Computed values

CaO2 (#63); PBEsol; formation energy -2.00 eV/atom; vs lab value: CaO2 (tetragonal, I4/mmm): formation enthalpy -659 kJ/mol
NiRhAl2 (#225); PBEsol; formation energy -0.83 eV/atom
Ta2BeCo3 (#166); MACE-MPA-0 (machine-learned potential); formation energy -0.27 eV/atom
Sc3As2S (#164); revTPSS; formation energy -1.66 eV/atom
Al2SiO5 (#63); MACE-MPA-0+D3(BJ) (machine-learned potential); formation energy -3.08 eV/atom; vs lab value: Al2SiO5 (sillimanite, Pnma): formation enthalpy -619.8 kcal/mol, or -3.36 eV/atom (298 K)
BaCu2HfSe4 (#23); PBEsol; formation energy -0.96 eV/atom
KYF4 (#123); PBEsol; formation energy -3.73 eV/atom
Zn2Sn2Se3Te (#8); AM05; formation energy -0.34 eV/atom